formula, symmetry, case, method, result
PbS2, Pnnm, on the lattice of PbSe2, mBJ, computed smallest direct gap 1.744 eV
MgHgSn2As3P, P1, -, MACE-MPA-0 (machine-learned potential), shear modulus (Hill average) 14.57 GPa; Young's modulus (Hill average) 39.86 GPa; highest zone-centre vibration of the computed cell 332.8 cm⁻¹; energy of mixing from MgHgSn2As4 and MgHgSn2P4 in the I-4 structure 1.154 meV/atom; Poisson's ratio (Hill average) 0.368; longitudinal speed of sound in a polycrystal 3.621 km/s
ZrGe2O6, "P-31m, trigonal", -, GGA-PBEsol, lowest optical phonon at the zone centre (negative if imaginary) 172.3 cm⁻¹; mean electronic relative permittivity 4.712; long-wavelength refractive index (mean over directions) 2.171; birefringence (extraordinary less ordinary index) 0.010
hcp Co, P63/mmc, +2% uniaxial strain along [1-100], EAM (force field), lowest optical phonon at the zone centre (negative if imaginary) 161.8 cm⁻¹